Computed values

When Zr2BN in Cmcm is calculated with DFT (r2SCAN), the electrical resistivity due to phonon scattering at 300 K along the least resistive direction is 25.67 micro-ohm cm.

We ran DFT (r2SCAN) on Sc2MgO in P6_3/mmc (spin-orbit: if heavy) and found that its electrical resistivity due to phonon scattering at 300 K along the least resistive direction is 19.57 micro-ohm cm, its ratio of the resistivity along the least conductive direction to that along the most conductive is 5.82, its ρ_ph(77 K) from Ziman's formula (r2SCAN, with any SOC correction) is 2.61 micro-ohm cm, its r2SCAN phonon-limited temperature coefficient of resistivity α at 300 K with any correction for spin-orbit coupling is 0.399 % per K, its Drude relaxation time at 300 K (r2SCAN, with any spin-orbit correction) is 14.3 fs and its ħω_p (r2SCAN, incl. any SOC correction) is 3.55 eV.

We ran DFT (r2SCAN) on Zr3NbC4 in Cmmm (spin-orbit: if heavy) and found that its electrical resistivity due to phonon scattering at 300 K along the least resistive direction is 18.53 micro-ohm cm, its ratio of the resistivity along the least conductive direction to that along the most conductive is 1.13, its ρ_ph(77 K) from Ziman's formula (r2SCAN, with any SOC correction) is 1.67 micro-ohm cm, its r2SCAN phonon-limited temperature coefficient of resistivity α at 300 K with any correction for spin-orbit coupling is 0.466 % per K, its Drude relaxation time at 300 K (r2SCAN, with any spin-orbit correction) is 9.6 fs and its ħω_p (r2SCAN, incl. any SOC correction) is 5.05 eV.

When HfIrCu in Pnma is calculated with DFT (r2SCAN), the electrical resistivity due to phonon scattering at 300 K along the least resistive direction is 20.91 micro-ohm cm, the ratio of the resistivity along the least conductive direction to that along the most conductive is 2.48, the phonon contribution to the resistivity at 77 K (Ziman formula, r2SCAN meta-GGA) is 6.39 micro-ohm cm, the temperature coefficient of the phonon-limited resistivity at 300 K in r2SCAN is 0.345 % per K, the Drude mean free time of electrons at 300 K from the r2SCAN functional is 8.6 fs and the intraband plasma energy at the r2SCAN level is 4.29 eV.

We ran DFT (r2SCAN) on Sr2InAl3 in Cm and found that its electrical resistivity due to phonon scattering at 300 K along the least resistive direction is 21.28 micro-ohm cm.

We ran DFT (r2SCAN) on B2 ZrRu in Pm-3m (spin-orbit: if heavy) and found that its electrical resistivity due to phonon scattering at 300 K along the least resistive direction is 6.18 micro-ohm cm, its ratio of the resistivity along the least conductive direction to that along the most conductive is 1.00, its ρ_ph(77 K) from Ziman's formula (r2SCAN, with any SOC correction) is 0.77 micro-ohm cm, its r2SCAN phonon-limited temperature coefficient of resistivity α at 300 K with any correction for spin-orbit coupling is 0.373 % per K, its Drude relaxation time at 300 K (r2SCAN, with any spin-orbit correction) is 34.5 fs and its ħω_p (r2SCAN, incl. any SOC correction) is 4.79 eV.

We ran DFT (r2SCAN) on Sr3MgZn3 in Imm2 (spin-orbit: if heavy) and found that its electrical resistivity due to phonon scattering at 300 K along the least resistive direction is 32.66 micro-ohm cm, its ratio of the resistivity along the least conductive direction to that along the most conductive is 2.79, its ρ_ph(77 K) from Ziman's formula (r2SCAN, with any SOC correction) is 10.35 micro-ohm cm, its r2SCAN phonon-limited temperature coefficient of resistivity α at 300 K with any correction for spin-orbit coupling is 0.343 % per K, its Drude relaxation time at 300 K (r2SCAN, with any spin-orbit correction) is 7.0 fs and its ħω_p (r2SCAN, incl. any SOC correction) is 3.82 eV.

We ran DFT (PBEsol) on L21-Ni2TiAl and found that its electrical resistivity due to phonon scattering at 300 K along the least resistive direction is 42.09 micro-ohm cm, its ratio of the resistivity along the least conductive direction to that along the most conductive is 1.00, its phonon-limited electrical resistivity at 77 K from the Ziman formula is 7.66 micro-ohm cm, its temperature coefficient of resistivity (TCR) due to electron-phonon scattering at 300 K is 0.354 % per K, its electron mean free time in the Drude model at 300 K is 6.4 fs and its plasma frequency (PBEsol) is 4.25 eV.

We ran DFT (PBEsol) on Fe5Co6Si in Immm and found that its electrical resistivity due to phonon scattering at 300 K along the least resistive direction is 4.96 micro-ohm cm, its average transport spin polarization P (phonon scattering only) is 96 %, its absolute value of the average spin polarisation of the phonon-limited current is 96 % and its largest phonon-limited transport spin polarisation along any direction is 96 %.

We ran DFT (r2SCAN) on Li2Ni5Si in Pbam and found that its electrical resistivity due to phonon scattering at 300 K along the least resistive direction is 17.39 micro-ohm cm.

We ran DFT (r2SCAN) on Zr3TiN4 in Cmmm (spin-orbit: if heavy) and found that its electrical resistivity due to phonon scattering at 300 K along the least resistive direction is 19.19 micro-ohm cm, its ratio of the resistivity along the least conductive direction to that along the most conductive is 1.08, its ρ_ph(77 K) from Ziman's formula (r2SCAN, with any SOC correction) is 2.12 micro-ohm cm, its r2SCAN phonon-limited temperature coefficient of resistivity α at 300 K with any correction for spin-orbit coupling is 0.411 % per K, its Drude relaxation time at 300 K (r2SCAN, with any spin-orbit correction) is 4.1 fs and its ħω_p (r2SCAN, incl. any SOC correction) is 7.69 eV.

We ran DFT (PBEsol) on LaYAl4 in F-43m and found that its electrical resistivity due to phonon scattering at 300 K along the least resistive direction is 65.27 micro-ohm cm, its ratio of the resistivity along the least conductive direction to that along the most conductive is 1.00, its phonon-limited electrical resistivity at 77 K from the Ziman formula is 9.62 micro-ohm cm, its temperature coefficient of resistivity (TCR) due to electron-phonon scattering at 300 K is 0.369 % per K, its electron mean free time in the Drude model at 300 K is 6.0 fs and its plasma frequency (PBEsol) is 3.55 eV.

When Sc6Ni5 in Immm is calculated with DFT (r2SCAN), the electrical resistivity due to phonon scattering at 300 K along the least resistive direction is 20.19 micro-ohm cm.

When ZrNbTc in P4/nmm is calculated with DFT (PBEsol), the electrical resistivity due to phonon scattering at 300 K along the least resistive direction is 16.01 micro-ohm cm, the ratio of the resistivity along the least conductive direction to that along the most conductive is 1.79, the phonon-limited electrical resistivity at 77 K from the Ziman formula is 2.78 micro-ohm cm, the temperature coefficient of resistivity (TCR) due to electron-phonon scattering at 300 K is 0.364 % per K, the electron mean free time in the Drude model at 300 K is 9.9 fs and the plasma frequency (PBEsol) is 5.13 eV.

When rock-salt TiN in Fm-3m is calculated with DFT (r2SCAN), the electrical resistivity due to phonon scattering at 300 K along the least resistive direction is 16.48 micro-ohm cm.

We ran DFT (PBEsol) on anti-NiAs-type rhodium monoboride and found that its electrical resistivity due to phonon scattering at 300 K along the least resistive direction is 5.63 micro-ohm cm, its ratio of the resistivity along the least conductive direction to that along the most conductive is 1.55, its phonon-limited electrical resistivity at 77 K from the Ziman formula is 0.86 micro-ohm cm, its temperature coefficient of resistivity (TCR) due to electron-phonon scattering at 300 K is 0.412 % per K, its electron mean free time in the Drude model at 300 K is 28.7 fs and its plasma frequency (PBEsol) is 4.81 eV.

We ran DFT (PBEsol) on YTa2N4 in Cmcm and found that its electrical resistivity due to phonon scattering at 300 K along the least resistive direction is 65.94 micro-ohm cm, its ratio of the resistivity along the least conductive direction to that along the most conductive is 4.46, its phonon-limited electrical resistivity at 77 K from the Ziman formula is 17.85 micro-ohm cm, its temperature coefficient of resistivity (TCR) due to electron-phonon scattering at 300 K is 0.400 % per K, its electron mean free time in the Drude model at 300 K is 4.9 fs and its plasma frequency (PBEsol) is 2.86 eV.

We ran DFT (PBEsol) on La2Pd15Ag2 in R-3m and found that its electrical resistivity due to phonon scattering at 300 K along the least resistive direction is 57.36 micro-ohm cm, its ratio of the resistivity along the least conductive direction to that along the most conductive is 1.32, its phonon-limited electrical resistivity at 77 K from the Ziman formula is 12.64 micro-ohm cm, its temperature coefficient of resistivity (TCR) due to electron-phonon scattering at 300 K is 0.347 % per K, its electron mean free time in the Drude model at 300 K is 8.9 fs and its plasma frequency (PBEsol) is 2.97 eV.

When BaPdGe in P2_13 is calculated with DFT (PBEsol), the electrical resistivity due to phonon scattering at 300 K along the least resistive direction is 52.33 micro-ohm cm, the ratio of the resistivity along the least conductive direction to that along the most conductive is 1.00, the phonon-limited electrical resistivity at 77 K from the Ziman formula is 10.33 micro-ohm cm, the temperature coefficient of resistivity (TCR) due to electron-phonon scattering at 300 K is 0.349 % per K, the electron mean free time in the Drude model at 300 K is 21.7 fs and the plasma frequency (PBEsol) is 2.08 eV.

We ran DFT (PBEsol) on LaY2Ge4 in Immm and found that its electrical resistivity due to phonon scattering at 300 K along the least resistive direction is 26.39 micro-ohm cm, its ratio of the resistivity along the least conductive direction to that along the most conductive is 3.17, its phonon-limited electrical resistivity at 77 K from the Ziman formula is 6.95 micro-ohm cm, its temperature coefficient of resistivity (TCR) due to electron-phonon scattering at 300 K is 0.357 % per K, its electron mean free time in the Drude model at 300 K is 12.0 fs and its plasma frequency (PBEsol) is 3.15 eV.

We ran DFT (r2SCAN) on Sc5Ge3 in P6_3/mcm and found that its electrical resistivity due to phonon scattering at 300 K along the least resistive direction is 85.27 micro-ohm cm.

When Pd8Ge2Si in C2/m is calculated with DFT (r2SCAN), the electrical resistivity due to phonon scattering at 300 K along the least resistive direction is 13.12 micro-ohm cm.

We ran DFT (PBEsol) on Sc4TiN5 in C2/m and found that its electrical resistivity due to phonon scattering at 300 K along the least resistive direction is 14.68 micro-ohm cm, its ratio of the resistivity along the least conductive direction to that along the most conductive is 1.31, its phonon-limited electrical resistivity at 77 K from the Ziman formula is 0.63 micro-ohm cm, its temperature coefficient of resistivity (TCR) due to electron-phonon scattering at 300 K is 0.515 % per K, its electron mean free time in the Drude model at 300 K is 18.5 fs and its plasma frequency (PBEsol) is 4.05 eV.

When Cu6ZnGe in P-6m2 is calculated with DFT (r2SCAN), the electrical resistivity due to phonon scattering at 300 K along the least resistive direction is 5.35 micro-ohm cm.

When Ca2AlSi3 in Imm2 is calculated with DFT (PBEsol), the electrical resistivity due to phonon scattering at 300 K along the least resistive direction is 26.87 micro-ohm cm, the ratio of the resistivity along the least conductive direction to that along the most conductive is 2.17, the phonon-limited electrical resistivity at 77 K from the Ziman formula is 6.73 micro-ohm cm, the temperature coefficient of resistivity (TCR) due to electron-phonon scattering at 300 K is 0.365 % per K, the electron mean free time in the Drude model at 300 K is 7.4 fs and the plasma frequency (PBEsol) is 4.09 eV.

When Sr2CuGeSi2 in Fmmm is calculated with DFT (PBEsol), the electrical resistivity due to phonon scattering at 300 K along the least resistive direction is 40.23 micro-ohm cm, the ratio of the resistivity along the least conductive direction to that along the most conductive is 2.89, the phonon-limited electrical resistivity at 77 K from the Ziman formula is 8.41 micro-ohm cm, the temperature coefficient of resistivity (TCR) due to electron-phonon scattering at 300 K is 0.371 % per K, the electron mean free time in the Drude model at 300 K is 26.1 fs and the plasma frequency (PBEsol) is 1.79 eV.

We ran DFT (PBEsol) on LaRh6Si4 in P-6m2 and found that its electrical resistivity due to phonon scattering at 300 K along the least resistive direction is 17.81 micro-ohm cm, its ratio of the resistivity along the least conductive direction to that along the most conductive is 1.36, its phonon-limited electrical resistivity at 77 K from the Ziman formula is 2.70 micro-ohm cm, its temperature coefficient of resistivity (TCR) due to electron-phonon scattering at 300 K is 0.383 % per K, its electron mean free time in the Drude model at 300 K is 20.2 fs and its plasma frequency (PBEsol) is 3.34 eV.

When Pd5Se2 in C2/c is calculated with DFT (PBEsol), the electrical resistivity due to phonon scattering at 300 K along the least resistive direction is 91.10 micro-ohm cm, the ratio of the resistivity along the least conductive direction to that along the most conductive is 1.14, the phonon-limited electrical resistivity at 77 K from the Ziman formula is 19.79 micro-ohm cm, the temperature coefficient of resistivity (TCR) due to electron-phonon scattering at 300 K is 0.346 % per K, the electron mean free time in the Drude model at 300 K is 7.2 fs and the plasma frequency (PBEsol) is 2.64 eV.

We ran DFT (r2SCAN) on CaZr2Rh3 in P4/mmm and found that its electrical resistivity due to phonon scattering at 300 K along the least resistive direction is 12.60 micro-ohm cm.

When NaCl-type lanthanum monoxide is calculated with DFT (PBEsol), the electrical resistivity due to phonon scattering at 300 K along the least resistive direction is 15.23 micro-ohm cm, the ratio of the resistivity along the least conductive direction to that along the most conductive is 1.00, the phonon-limited electrical resistivity at 77 K from the Ziman formula is 1.96 micro-ohm cm, the temperature coefficient of resistivity (TCR) due to electron-phonon scattering at 300 K is 0.384 % per K, the electron mean free time in the Drude model at 300 K is 7.1 fs and the plasma frequency (PBEsol) is 6.72 eV.

We ran DFT (r2SCAN) on Pd2Zn in Pnma (spin-orbit: if heavy) and found that its electrical resistivity due to phonon scattering at 300 K along the least resistive direction is 5.00 micro-ohm cm, its ratio of the resistivity along the least conductive direction to that along the most conductive is 1.67, its ρ_ph(77 K) from Ziman's formula (r2SCAN, with any SOC correction) is 1.08 micro-ohm cm, its r2SCAN phonon-limited temperature coefficient of resistivity α at 300 K with any correction for spin-orbit coupling is 0.353 % per K, its Drude relaxation time at 300 K (r2SCAN, with any spin-orbit correction) is 38.2 fs and its ħω_p (r2SCAN, incl. any SOC correction) is 4.64 eV.

We ran DFT (PBEsol) on YThN2 in P4/mmm and found that its electrical resistivity due to phonon scattering at 300 K along the least resistive direction is 11.89 micro-ohm cm, its ratio of the resistivity along the least conductive direction to that along the most conductive is 1.06, its phonon-limited electrical resistivity at 77 K from the Ziman formula is 0.86 micro-ohm cm, its temperature coefficient of resistivity (TCR) due to electron-phonon scattering at 300 K is 0.438 % per K, its electron mean free time in the Drude model at 300 K is 13.3 fs and its plasma frequency (PBEsol) is 5.52 eV.